Calculated properties

Within DFT-LDA, PbGeSSe (space group Pmc21) ((010) plane strained biaxially by -0.5%) is found to have a computed band gap of 0.72 eV. Within HSE06 hybrid DFT, tetragonal PbTiO3 (under an applied pressure of 4 GPa) is found to have a computed band gap of 2.94 eV. A 2D slab of Bi3SbTe6 (uniaxial strain of +2% parallel to the shortest primitive vector, no Poisson relaxation) was studied in HSE06@PBE, where its computed band gap equals 1.14 eV. A 2D slab of ReSeTe (cell parameters taken from WSeTe) was studied in DFT-LDA, where its computed band gap equals 0.00 eV.